DFT results

BaV$_{6}$O$_{11}$ [P6$_{3}$/mmc, no. 194] was studied in RPBE, where its spin moment of V equals 1.35 μB.

Within AM05, A15 V$_{3}$Ge [Pm$\bar{3}$n, no. 223] is found to have a spin moment of V of 0.00 μB.